Relaxed structures from a DFT study of an ordered monolayer of the carboxylic acid C19H38O2 (R-COOH → RCOO* + H*, R = octadecyl, H* on a surface anion) on bare rutile SnO2(110)

They can include metastable forms, forms that only their symmetry keeps from distorting, and reference structures, such as a clean host or a free molecule. Many lattices were held, and may come from another functional. Learned potentials proposed many of the starting structures, and made any amorphous part.

A slab (38 C, 76 H, 36 O and 16 Sn atoms), relaxed in rev-vdW-DF2 with the first 24 atoms held:
166
Lattice="5.2423 3.6658 0 -3.8451 5.4987 0 0 0 60" pbc="T T F"
O 0.697 4.582 1
O 3.318 6.415 1
Sn -0.614 3.666 2.164
Sn 2.007 5.498 2.164
O 0.594 1.937 2.285
O 3.216 3.77 2.285
O -1.823 5.394 2.286
O 0.799 7.226 2.286
Sn 2.619 1.833 2.57
Sn 5.24 3.666 2.57
O 0.697 4.582 3.616
O 3.318 6.415 3.616
O 2.619 1.833 4.556
O 5.24 3.666 4.556
Sn 0.696 4.582 5.634
Sn 3.317 6.415 5.634
O 0.139 2.589 5.745
O 2.76 4.421 5.745
O -1.367 4.743 5.744
O 1.254 6.576 5.744
Sn 1.308 0.917 5.898
Sn 3.93 2.749 5.898
O 2.619 1.833 7.166
O 5.24 3.666 7.166
O 0.698 4.599 7.775
O 3.304 6.418 7.772
Sn -0.616 3.669 9.078
Sn 2.006 5.503 9.121
Sn 2.614 1.836 9.237
O 0.56 1.986 9.157
O 3.184 3.82 9.188
O -1.796 5.349 9.192
O 0.832 7.19 9.211
Sn -0.004 0.01 9.265
O -1.89 2.749 10.449
O 0.683 4.558 10.451
O -0.004 0.059 11.337
O 2.575 1.848 11.277
O 1.252 6.597 12.387
O 2.754 4.432 12.491
Sn 0.697 4.61 12.53
Sn 3.306 6.415 12.526
Sn 3.9 2.741 12.619
Sn 1.33 0.95 12.666
O -1.362 4.726 12.67
O 0.115 2.637 12.755
O 5.206 3.697 13.937
O -1.185 7.317 13.946
O 2.871 6.286 14.648
O 0.986 4.966 14.651
H -3.555 5.386 14.883
C 1.836 5.753 15.198
H 2.272 1.961 15.331
O 1.907 2.171 16.314
O -2.919 5.623 16.3
H 1.099 7.176 16.535
C 1.571 6.177 16.629
C 1.094 1.254 16.797
H -0.187 4.947 16.834
H 2.542 6.371 17.114
C 0.679 5.25 17.449
H -0.279 2.561 17.697
H 1.24 4.329 17.677
H 3.97 3.918 17.92
C 0.333 1.698 18.02
H -0.391 6.814 18.496
H 1.055 2.115 18.746
C 4.697 4.299 18.662
C 0.18 5.899 18.745
H -1.495 4.546 18.913
H 1.469 8.93 18.958
H 1.038 6.236 19.36
C -0.693 4.947 19.567
H 3.328 5.71 19.565
H 2.352 3.42 19.926
H -0.087 4.073 19.871
C 3.963 4.86 19.879
H -1.963 6.423 20.522
H -0.539 1.621 20.586
C 3.108 3.836 20.62
C -1.331 5.563 20.813
H 3.74 2.981 20.929
H 2.31 7.78 20.936
H 1.763 5.268 21.527
H -0.54 5.981 21.468
C -2.171 4.56 21.607
C 2.407 4.425 21.844
H 0.815 2.964 21.95
H -1.527 3.718 21.928
H 0.324 0.494 22.509
H 3.167 4.866 22.519
C 1.573 3.411 22.624
C -2.87 5.157 22.829
H 2.22 2.573 22.947
H 0.792 7.349 22.936
H 0.22 4.846 23.517
H -2.113 5.608 23.502
C 1.543 7.805 23.612
C 0.873 4.012 23.841
H 2.195 6.973 23.939
H -0.706 2.538 23.963
H 4.018 3.73 24.499
H 1.63 4.468 24.51
C 0.048 2.998 24.633
C 0.83 8.4 24.827
H -0.742 6.916 24.942
H 0.703 2.169 24.962
H -1.315 4.429 25.517
H 1.58 8.862 25.5
C 0.007 7.381 25.614
C -0.657 3.602 25.847
H 0.665 6.554 25.946
H 3.014 5.785 25.974
H 2.479 3.306 26.494
H 0.096 4.067 26.513
C -1.477 2.587 26.642
C 3.138 2.481 26.826
H -0.818 1.763 26.976
H -2.277 6.496 26.952
H 3.887 2.949 27.496
H 2.397 7.685 27.517
C -1.527 6.963 27.621
C -2.186 3.194 27.852
H 1.487 5.376 27.984
H -0.868 6.139 27.954
H 0.946 2.893 28.497
H -1.435 3.663 28.518
C 2.236 5.848 28.651
C 1.608 2.07 28.831
H 0.036 0.587 28.972
H 2.895 5.026 28.99
H 2.359 2.541 29.497
H 0.865 7.282 29.518
C 0.79 1.058 29.634
C 1.525 6.46 29.857
H -0.051 4.985 29.997
H -2.396 5.733 29.97
H -0.57 2.499 30.504
H 2.275 6.933 30.522
C 0.706 5.45 30.66
C 0.086 1.674 30.843
H 3.75 3.867 30.997
H 1.364 4.623 30.989
H 0.842 2.145 31.502
H -0.648 6.887 31.546
C 4.505 4.341 31.656
C 0.008 6.058 31.876
H -1.569 4.584 32.014
H 1.313 9.017 32.004
H 3.158 5.804 32.496
H 0.766 6.519 32.539
C -0.811 5.047 32.677
C 3.8 4.978 32.854
H 2.201 3.505 33.028
H -0.153 4.221 33.005
H -0.688 1.783 33.512
H -2.182 6.463 33.566
C 2.961 3.99 33.662
C -1.511 5.649 33.896
H 3.588 3.192 34.092
H 2.173 7.797 34.071
H 2.435 4.489 34.493
H -0.755 6.126 34.548
C -2.304 4.619 34.699
H -1.644 3.826 35.088
H -2.819 5.08 35.556

A slab (38 C, 76 H, 36 O and 16 Sn atoms), relaxed in rev-vdW-DF2 with the first 24 atoms held:
166
Lattice="5.2423 3.6658 0 -3.8451 5.4987 0 0 0 60" pbc="T T F"
O 0.697 4.582 1
O 3.318 6.415 1
Sn -0.614 3.666 2.164
Sn 2.007 5.498 2.164
O 0.594 1.937 2.285
O 3.216 3.77 2.285
O -1.823 5.394 2.286
O 0.799 7.226 2.286
Sn 2.619 1.833 2.57
Sn 5.24 3.666 2.57
O 0.697 4.582 3.616
O 3.318 6.415 3.616
O 2.619 1.833 4.556
O 5.24 3.666 4.556
Sn 0.696 4.582 5.634
Sn 3.317 6.415 5.634
O 0.139 2.589 5.745
O 2.76 4.421 5.745
O -1.367 4.743 5.744
O 1.254 6.576 5.744
Sn 1.308 0.917 5.898
Sn 3.93 2.749 5.898
O 2.619 1.833 7.166
O 5.24 3.666 7.166
O 0.675 4.615 7.78
O 3.295 6.449 7.782
O 0.555 1.997 9.139
Sn -0.623 3.682 9.112
O 3.176 3.83 9.136
Sn 1.997 5.514 9.113
Sn 2.604 1.857 9.245
Sn 5.224 3.69 9.242
O -1.803 5.367 9.243
O 0.82 7.2 9.24
O -1.888 2.701 10.461
O 0.718 4.553 10.463
O 2.523 1.982 11.301
O 5.146 3.802 11.303
O -1.426 4.797 12.379
O 1.226 6.653 12.366
Sn -1.959 2.805 12.543
Sn 1.272 0.975 12.606
Sn 3.9 2.807 12.621
Sn 0.639 4.671 12.553
O 0.115 2.677 12.745
O 2.693 4.474 12.723
O -0.061 0.117 13.981
O -1.138 7.204 13.953
H -0.618 6.432 14.402
O 2.896 6.832 14.539
H -0.445 0.81 14.647
O 0.256 5.107 14.584
H 2.55 4.008 15.083
H 1.3 2.839 15.443
O -0.886 1.921 15.736
C -1.748 2.824 15.656
C 1.806 3.731 15.842
C 0.771 4.822 15.816
H -1.926 4.685 16.612
H 1.893 7.336 16.737
C -2.25 3.652 16.831
O 0.34 5.443 16.778
H 3.342 2.7 16.898
C 2.499 3.369 17.159
H 0.996 1.891 17.594
H 2.945 4.263 17.622
C 1.576 2.658 18.142
H -1.185 2.315 18.153
C -1.818 3.213 18.238
H 0.838 3.387 18.515
H -1.175 3.994 18.68
H 1.527 5.935 18.657
H -0.928 6.672 18.989
C 2.255 6.577 19.179
C 2.246 1.981 19.339
H 1.715 7.513 19.425
H 0.488 0.78 19.671
H 2.882 2.703 19.888
H 3.309 4.989 20.19
C 1.17 1.419 20.271
C 2.696 5.871 20.462
H 0.543 2.258 20.632
H 0.827 4.819 20.682
H -1.881 2.862 21.057
H -1.607 5.237 21.132
C 1.518 5.41 21.317
C -2.196 6.11 21.475
H 0.936 6.29 21.655
H 1.17 8.729 21.69
H -1.508 6.721 22.092
H 2.493 3.684 22.183
C -3.375 5.64 22.33
C 1.921 4.568 22.527
H -0.103 1.027 22.669
H 0.024 3.549 22.699
H -2.441 3.895 23.211
H 2.615 5.145 23.169
C 0.722 4.109 23.354
C -2.999 4.792 23.543
H 0.158 4.995 23.705
H 0.321 7.481 23.705
H 1.643 2.343 24.205
H -2.301 5.359 24.191
C 1.025 8.029 24.362
C 1.089 3.236 24.553
H -0.83 2.252 24.704
H 4.322 3.431 24.701
H 1.791 3.788 25.21
H 1.912 6.256 25.233
C -0.128 2.799 25.366
C 1.365 7.157 25.57
H -0.68 3.695 25.71
H -0.568 6.195 25.712
H 0.759 1.021 26.229
H 2.067 7.704 26.232
C 0.136 6.735 26.376
C 0.213 1.922 26.57
H 3.525 4.622 26.707
H -0.407 7.637 26.718
H 0.915 2.466 27.233
H 1.011 4.953 27.24
C -1.016 1.5 27.372
C 0.468 5.855 27.581
H -1.563 2.402 27.708
H -1.466 4.896 27.717
H 1.171 6.395 28.247
H 1.253 8.886 28.247
C -0.763 5.435 28.383
C 4.553 4.291 28.581
H 2.618 3.33 28.715
H -1.307 6.338 28.722
H 0.01 1.168 29.248
H 0.101 3.65 29.254
C 3.318 3.874 29.38
C -0.439 4.556 29.591
H -2.379 3.609 29.72
H 2.773 4.778 29.714
H 0.265 5.093 30.257
H 0.346 7.597 30.255
C -1.676 4.146 30.388
C 3.646 3.001 30.591
H 1.718 2.031 30.738
H -2.216 5.055 30.719
H -0.833 2.358 31.274
H 4.349 3.546 31.252
C 2.417 2.584 31.397
C -1.371 3.269 31.603
H 1.868 3.487 31.727
H 1.928 6.001 31.699
H -0.672 3.803 32.277
H -0.56 6.309 32.285
C 2.618 6.533 32.381
C -1.095 7.22 32.614
H 2.081 7.445 32.699
H 0.816 0.773 32.777
H 3.427 4.73 33.31
H -0.386 7.765 33.269
C 1.522 1.32 33.43
C 2.907 5.658 33.6
H 0.988 2.231 33.757
H 1.978 5.374 34.122
H -1.692 2.518 34.325
H -1.446 5.042 34.341
C -1.975 5.96 34.645
H -2.875 5.658 35.205
H -1.315 6.508 35.339

A slab (38 C, 76 H, 36 O and 16 Sn atoms), relaxed in rev-vdW-DF2 with the first 24 atoms held:
166
Lattice="-6.4663 3.6658 0 -5.2423 -3.6658 0 0 0 60" pbc="T T F"
O -7.167 -0.917 1
O -4.546 0.916 1
Sn -5.856 0 2.164
Sn -3.235 1.833 2.164
O -4.648 -1.729 2.285
O -9.686 -0.105 2.286
O -2.027 0.104 2.285
O -7.065 1.728 2.286
Sn -2.623 -1.833 2.57
Sn -0.002 0 2.57
O -7.167 -0.917 3.616
O -4.546 0.916 3.616
O -2.624 -1.833 4.556
O -0.003 0 4.556
Sn -7.167 -0.917 5.634
Sn -4.546 0.916 5.634
O -5.103 -1.077 5.745
O -9.231 -0.756 5.744
O -2.482 0.756 5.745
O -6.61 1.077 5.744
Sn -3.934 -2.749 5.898
Sn -1.313 -0.916 5.898
O -2.623 -1.833 7.166
O -0.002 0 7.166
O -7.165 -0.929 7.779
O -4.528 0.9 7.776
Sn -5.848 -0.006 9.092
Sn -3.232 1.822 9.123
O -4.676 -1.695 9.21
O -9.653 -0.165 9.159
O -2.051 0.143 9.204
O -7.024 1.68 9.164
Sn -9.081 1.818 9.232
Sn -6.461 3.655 9.254
O -7.164 -0.883 10.456
O -4.567 0.911 10.468
O -9.05 1.752 11.264
O -6.436 3.615 11.322
O -2.447 0.727 12.384
Sn -7.162 -0.944 12.527
O -5.109 -1.088 12.638
O -9.224 -0.795 12.557
Sn -10.379 0.894 12.634
Sn -4.488 0.875 12.567
Sn -7.784 2.689 12.613
O -6.546 1.025 12.762
O -2.656 -1.816 13.884
O -0.07 0.029 13.948
O -7.366 -1.253 14.646
O -3.976 1.052 14.725
H -6.492 3.2 14.823
H -9.072 1.563 15.214
C -2.977 1.666 15.249
O -6.986 2.296 16.098
O -9.039 1.339 16.27
H -5.888 -2.493 16.801
C -2.787 1.52 16.757
C -7.894 1.759 16.758
H -6.34 -0.8 16.967
H -3.101 0.495 17.022
H -8.785 -1.473 17.21
C -6.619 -1.82 17.284
C -7.764 1.565 18.243
H -5.665 1.105 18.274
H -6.031 2.821 18.365
H -8.113 0.55 18.501
H -2.024 -1.416 18.722
C -6.357 1.833 18.734
C -6.489 -1.946 18.815
H -4.379 -2.441 18.891
H -4.709 -0.713 18.98
H -1.575 0.711 19.134
C -5.063 -1.698 19.343
H -7.187 -1.241 19.309
C -6.247 1.784 20.245
H -9.71 -0.671 20.283
H -4.156 1.257 20.285
H -6.598 0.804 20.623
C -4.822 2.035 20.707
H -6.923 2.538 20.692
C -4.935 -1.741 20.878
H -3.112 -0.565 20.984
H -9.309 1.357 21.007
H -5.303 -2.718 21.249
H -5.606 -0.982 21.323
C -3.505 -1.514 21.399
H -8.098 -0.45 22.215
C -4.681 2.067 22.219
H -2.608 1.469 22.275
H -5.067 1.121 22.647
H -5.326 2.867 22.632
C -8.488 -1.383 22.669
C -3.382 -1.472 22.932
H -1.533 -0.339 22.99
H -7.771 1.579 23.058
H -4.025 -0.665 23.33
H -3.784 -2.412 23.358
C -1.945 -1.266 23.435
C -8.348 -1.307 24.182
H -6.503 -0.187 24.174
H -6.284 -1.937 24.256
C -6.91 -1.107 24.638
H -8.979 -0.484 24.569
H -3.512 1.432 24.634
C -1.812 -1.187 24.962
H -6.419 3.594 24.985
H -6.206 1.845 25.07
H -2.44 -0.36 25.345
H -8.69 1.556 25.415
C -6.835 2.676 25.445
H -4.919 0.091 26.146
H -4.713 -1.66 26.23
C -6.773 -1.016 26.152
H -7.397 -0.184 26.529
H -7.19 -1.934 26.613
C -5.333 -0.826 26.611
H -10.075 0.219 26.979
C -6.691 2.77 26.968
H -4.62 2.135 27.058
H -0.847 -0.063 27.347
H -7.103 1.853 27.433
C -5.246 2.965 27.439
C -5.194 -0.735 28.126
H -3.34 0.374 28.129
H -3.132 -1.377 28.205
H -5.818 0.098 28.503
H -5.612 -1.653 28.586
C -3.754 -0.546 28.588
H -8.266 -1.243 29.037
C -10.338 -0.613 28.96
H -8.483 0.507 28.972
H -10.961 0.217 29.345
C -8.893 -0.418 29.425
H -5.505 2.133 29.422
C -3.616 -0.462 30.106
H -1.768 0.659 30.132
H -8.015 2.574 30.182
H -4.244 0.366 30.487
H -4.031 -1.384 30.559
C -2.177 -0.27 30.576
C -8.743 -0.34 30.946
H -6.668 -0.962 31.022
H -6.893 0.787 30.972
H -9.37 0.485 31.335
H -9.149 -1.264 31.4
C -7.301 -0.143 31.415
H -5.449 -2.731 32.142
C -2.041 -0.209 32.097
H -6.431 2.854 32.171
H -2.443 -1.142 32.535
H -2.679 0.605 32.49
C -0.605 -0.004 32.575
C -7.159 -0.079 32.937
H -5.068 -0.693 33.048
H -5.303 1.064 33.001
H -7.793 0.737 33.327
H -7.563 -1.009 33.378
C -5.717 0.124 33.399
C -0.468 0.042 34.097
H -3.867 -2.457 34.183
H -10.078 -0.55 34.203
H -6.355 -2.819 34.496
H -5.642 0.165 34.498
H -7.326 2.766 34.525
C -10.737 0.256 34.564
H -10.665 0.28 35.663

A slab (38 C, 76 H, 52 O and 24 Sn atoms), relaxed in rev-vdW-DF2 with the first 36 atoms held:
190
Lattice="-9.0874 1.8329 0 1.2239 -7.3316 0 0 0 60" pbc="T T F"
O -0.701 -4.583 1
O -7.167 -0.917 1
O -4.546 0.916 1
Sn -2.011 -5.499 2.164
Sn 0.61 -3.666 2.164
Sn -5.856 0 2.164
O -5.841 -5.604 2.286
O -3.22 -3.771 2.286
O -7.269 -3.562 2.285
O -0.599 -1.938 2.286
O -4.648 -1.729 2.285
O -2.027 0.104 2.285
Sn -5.245 -3.666 2.57
Sn -2.623 -1.833 2.57
Sn -0.002 0 2.57
O -0.701 -4.583 3.616
O -7.167 -0.917 3.616
O -4.546 0.916 3.616
O -5.245 -3.666 4.556
O -2.624 -1.833 4.556
O -0.003 0 4.556
Sn -0.701 -4.582 5.634
Sn -7.167 -0.917 5.634
Sn -4.546 0.916 5.634
O -1.258 -6.576 5.745
O -2.765 -4.422 5.744
O -7.725 -2.91 5.745
O -0.144 -2.589 5.744
O -5.103 -1.077 5.745
O -6.61 1.077 5.744
Sn -6.555 -4.582 5.898
Sn -3.934 -2.749 5.898
Sn -1.313 -0.916 5.898
O -5.245 -3.666 7.166
O -2.623 -1.833 7.166
O -0.002 0 7.166
O -0.682 -4.601 7.779
O -7.156 -0.938 7.772
O -4.529 0.897 7.77
O -5.805 -5.662 9.142
Sn -2.002 -5.502 9.093
O -3.173 -3.819 9.132
Sn -8.47 -1.843 9.103
Sn -5.851 -0.008 9.097
Sn -5.231 -3.679 9.238
O -7.297 -3.528 9.213
O -0.562 -1.989 9.181
O -4.67 -1.686 9.2
O -2.048 0.142 9.244
Sn -2.617 -1.845 9.257
Sn -9.074 1.82 9.26
O -3.327 -6.375 10.434
O -7.192 -0.898 10.443
O -0.716 -4.561 10.473
O -5.174 -3.748 11.261
O -2.559 -1.959 11.324
O -9.044 1.798 11.337
O -5.053 -1.102 12.354
Sn -0.672 -4.62 12.549
O -7.703 -2.907 12.502
Sn -7.107 -0.947 12.521
Sn -4.548 0.89 12.501
O -6.608 1.041 12.518
O -1.265 -6.622 12.559
Sn -1.292 -0.958 12.608
Sn -6.487 -4.572 12.667
O -2.713 -4.489 12.744
Sn -3.949 -2.812 12.67
O -0.08 -2.624 12.782
O 1.186 -7.294 14.007
O -5.256 -3.643 13.952
O -2.616 -1.832 13.979
H 0.693 -6.57 14.484
O -0.334 -5.008 14.641
H -2.154 -2.485 14.634
O -6.66 -0.822 14.648
O -4.781 0.505 14.606
C -5.584 -0.33 15.154
C -0.638 -4.282 15.686
O -1.447 -3.331 15.689
H -7.118 -3.316 16.081
H -3.108 -0.605 16.082
H -5.328 -1.933 16.473
C -5.198 -0.836 16.527
H 1.032 -6.559 16.615
C -7.779 -3.69 16.884
C 0.062 -4.645 16.98
C -3.772 -0.486 16.955
H -3.716 0.578 17.247
H -5.954 -0.476 17.251
H -5.071 -4.18 17.378
H 0.308 -3.682 17.461
H -1.206 -1.32 17.466
H -0.699 -5.114 17.634
H -3.405 -2.44 17.788
H -5.98 -5.588 17.942
C -3.265 -1.383 18.084
C -5.736 -4.537 18.191
C -7.018 -3.706 18.21
C -1.785 -1.161 18.395
H -6.767 -2.665 18.494
H -1.62 -0.109 18.699
H -3.016 -4.876 18.774
H -8.283 -0.218 18.806
H -7.683 -4.083 19.014
H -3.871 -1.229 19
H -1.451 -3.141 19.187
H -5.113 1.01 19.308
C -5.001 -4.478 19.53
C -1.251 -2.093 19.482
C -3.692 -5.263 19.564
H -4.794 -3.42 19.783
C 0.243 -1.918 19.753
H -6.242 -1.03 20.115
H -8.649 0.956 20.072
H -0.996 -5.587 20.176
H -5.67 -4.855 20.33
H -1.815 -1.929 20.422
H 0.594 -3.924 20.49
H -3.096 0.3 20.7
C -8.294 -1.049 20.804
C -2.986 -5.192 20.918
C -1.676 -5.974 20.961
C -6.797 -0.875 21.062
H -2.792 -4.133 21.175
H -6.598 0.17 21.365
H 1.015 -6.315 21.547
H -4.191 -1.802 21.459
H -3.667 -5.576 21.705
H -6.439 -2.869 21.825
H 0.24 -2.738 21.754
C -6.249 -1.822 22.129
H -1.086 -0.425 22.074
C 0.343 -6.702 22.338
C -0.966 -5.913 22.313
C -4.755 -1.637 22.398
H -0.765 -4.857 22.576
H -4.564 -0.586 22.689
H -2.15 -2.55 22.829
H -6.049 -5.244 22.9
H -1.642 -6.301 23.101
H -6.811 -1.67 23.073
H -4.402 -3.618 23.193
H -8.16 0.656 23.443
C -4.214 -2.567 23.483
C 1.067 -6.651 23.682
C -6.719 -5.62 23.699
C -2.723 -2.38 23.763
H -7.805 -3.764 23.945
H -2.534 -1.328 24.05
H -0.121 -3.307 24.225
H -4.017 -6.008 24.269
H -4.784 -2.402 24.42
H 0.393 -7.031 24.476
H -2.383 -4.358 24.567
H -6.142 -0.097 24.817
C -2.193 -3.307 24.855
C -5.99 -5.563 25.04
C -5.919 0.958 25.067
C -0.704 -3.127 25.151
H -5.768 -4.508 25.29
H -0.511 -2.075 25.434
H -7.202 -2.185 25.655
H -3.229 0.526 25.65
H -2.771 -3.138 25.786
H -7.888 1.402 25.839
H -0.379 -5.105 25.958
H -4.159 -0.871 26.206
C -0.195 -4.054 26.254
C -3.915 0.181 26.45
C -5.194 1.016 26.412
C -7.799 -2.042 26.577
H -3.729 -5.263 26.656
H -7.617 -0.998 26.899
H -1.232 -0.354 27.026
H -5.189 -2.96 27.08
H -0.79 -3.886 27.173
H -5.88 0.67 27.21
H -7.471 -4.041 27.323
C -7.293 -3.002 27.655
H -2.192 -1.705 27.674
C -1.935 -0.643 27.826
C -3.187 0.233 27.794
H -1.693 -6.051 28.018
C -5.812 -2.815 27.979
H -5.614 -1.798 28.358
H -7.895 -2.867 28.573
H -3.88 -0.082 28.595
H -5.467 -3.531 28.742
H -1.401 -0.559 28.785

A slab (38 C, 76 H, 52 O and 24 Sn atoms), relaxed in rev-vdW-DF2 with the first 36 atoms held:
190
Lattice="-9.0874 1.8329 0 1.2239 -7.3316 0 0 0 60" pbc="T T F"
O -0.701 -4.583 1
O -7.167 -0.917 1
O -4.546 0.916 1
Sn -2.011 -5.499 2.164
Sn 0.61 -3.666 2.164
Sn -5.856 0 2.164
O -5.841 -5.604 2.286
O -3.22 -3.771 2.286
O -7.269 -3.562 2.285
O -0.599 -1.938 2.286
O -4.648 -1.729 2.285
O -2.027 0.104 2.285
Sn -5.245 -3.666 2.57
Sn -2.623 -1.833 2.57
Sn -0.002 0 2.57
O -0.701 -4.583 3.616
O -7.167 -0.917 3.616
O -4.546 0.916 3.616
O -5.245 -3.666 4.556
O -2.624 -1.833 4.556
O -0.003 0 4.556
Sn -0.701 -4.582 5.634
Sn -7.167 -0.917 5.634
Sn -4.546 0.916 5.634
O -1.258 -6.576 5.745
O -2.765 -4.422 5.744
O -7.725 -2.91 5.745
O -0.144 -2.589 5.744
O -5.103 -1.077 5.745
O -6.61 1.077 5.744
Sn -6.555 -4.582 5.898
Sn -3.934 -2.749 5.898
Sn -1.313 -0.916 5.898
O -5.245 -3.666 7.166
O -2.623 -1.833 7.166
O -0.002 0 7.166
O -3.334 -6.402 7.77
O -0.706 -4.565 7.772
O -7.181 -0.899 7.779
Sn -2.015 -5.491 9.093
Sn 0.605 -3.652 9.1
O -4.693 -1.678 9.146
Sn -5.865 0.005 9.096
O -5.817 -5.638 9.234
O -3.196 -3.814 9.192
O -7.304 -3.507 9.196
O -0.568 -1.968 9.205
Sn -2.634 -1.822 9.239
O -2.061 0.163 9.16
Sn 1.211 -7.318 9.259
Sn -5.247 -3.653 9.262
O -0.685 -4.578 10.439
O -4.547 0.892 10.432
O -7.159 -0.929 10.475
O 1.199 -7.313 11.335
O -5.284 -3.556 11.334
O -2.674 -1.792 11.264
O -1.251 -6.551 12.445
O -2.801 -4.404 12.422
Sn -3.313 -6.392 12.498
Sn -0.749 -4.561 12.51
Sn -6.564 -4.544 12.613
O -0.154 -2.602 12.553
Sn -7.189 -0.883 12.555
O -6.591 1.121 12.556
Sn -3.908 -2.693 12.697
O -5.148 -1.018 12.721
Sn -1.372 -0.932 12.651
O -7.775 -2.881 12.765
O -5.246 -3.683 13.998
O -2.607 -1.823 13.958
O -9.054 1.79 14.003
H -8.538 1.071 14.467
O -2.978 -6.183 14.622
O -1.076 -4.879 14.631
H -5.667 -3.005 14.652
O -7.448 -0.425 14.652
C -1.958 -5.636 15.175
O -6.129 -1.958 15.681
C -6.83 -0.926 15.693
H -5.552 -5.468 16.4
H -8.47 1.345 16.503
H -0.939 -6.722 16.641
C -1.743 -5.959 16.635
H -2.8 -3.348 16.67
H -2.654 -6.442 17.019
H -0.474 -4.256 17.012
C -7.037 -0.208 17.013
C -7.483 1.255 16.993
C -1.344 -4.75 17.479
H -7.78 -0.815 17.566
H -6.096 -0.324 17.578
C -2.485 -3.747 17.655
H -7.693 -3.891 17.888
H -3.701 -1.256 18.024
H -3.366 -4.268 18.079
H -6.005 -3.421 18.057
H -1.288 -1.998 18.087
C -6.38 -5.529 18.419
H -1.015 -5.108 18.47
C -6.79 -4.057 18.507
C -2.089 -2.591 18.573
C -3.247 -1.668 18.946
H -5.418 -5.671 18.952
H -8.341 1.188 18.973
H -4.043 -2.26 19.439
H -8.277 -1.898 19.439
H -1.996 0.043 19.382
H -4.381 0.863 19.364
H -1.644 -3.001 19.502
H -6.576 -1.523 19.736
C -7.069 -3.62 19.949
C -2.807 -0.534 19.872
C -7.421 -2.139 20.099
C -3.931 0.418 20.273
H -7.895 -4.234 20.359
H -3.773 -4.374 20.637
H -6.188 -3.849 20.579
H -1.408 -5.243 20.727
H -2.354 -0.967 20.786
H -4.744 -0.154 20.763
H 0.155 -1.817 20.977
C -2.243 -5.793 21.203
H -7.235 0.363 21.314
C -7.77 -1.725 21.53
C -3.352 -4.806 21.566
C -8.1 -0.237 21.663
H 0.458 -4.158 21.886
H -4.425 -2.262 21.938
H -2.055 -3.126 21.986
H -1.823 -6.234 22.128
H -4.186 -5.351 22.053
H -6.928 -1.977 22.205
H 0.731 -7.201 22.51
C -2.88 -3.677 22.48
H -6.658 -5.066 22.883
C -3.989 -2.696 22.859
C -8.472 0.191 23.083
C -8.768 1.686 23.212
H -2.709 -1.001 23.271
H -5.104 -0.19 23.272
H -2.445 -4.109 23.403
H -4.814 -3.249 23.352
H -0.266 -2.22 23.421
C -3.516 -1.569 23.776
H -7.652 -0.08 23.776
H 0.135 -5.228 24.072
C -4.634 -0.61 24.183
H -7.252 -3.17 24.485
C 1.159 -7.056 24.63
H -2.148 -6.224 24.572
H -4.546 -5.443 24.558
H -3.055 -2.003 24.684
H -5.432 -1.18 24.7
C 0.921 -5.553 24.783
H -0.975 -0.271 24.941
C -4.17 0.534 25.085
H -7.134 -5.539 25.332
C -4.082 -5.855 25.476
H -0.449 -3.296 25.646
H -5.254 -3.374 25.794
H -2.849 -4.12 25.89
H -3.705 0.117 26
H -6.102 0.895 25.982
H -7.844 -1.274 26.117
C 0.521 -5.148 26.201
C -3.655 -4.7 26.382
C 0.309 -3.645 26.376
H -0.408 -5.68 26.482
C -4.815 -3.766 26.731
H -7.795 -3.662 26.914
H -5.615 -4.358 27.214
H -3.629 -1.989 27.177
H -1.249 -1.512 27.157
H -3.213 -5.105 27.314
C -4.42 -2.603 27.639
H -8.692 0.682 27.689
C -0.138 -3.253 27.785
H -5.278 -1.943 27.847
C -0.492 -1.772 27.923
H -1.02 -3.86 28.064
H -8.433 -1.685 28.512
H -4.034 -2.967 28.605
H -2.307 0.248 28.657
H 0.54 -6.577 29.17
C -1.031 -1.399 29.304
C -1.505 0.052 29.389
H -1.869 -2.074 29.556
H -0.251 -1.584 30.064
H -1.896 0.295 30.389
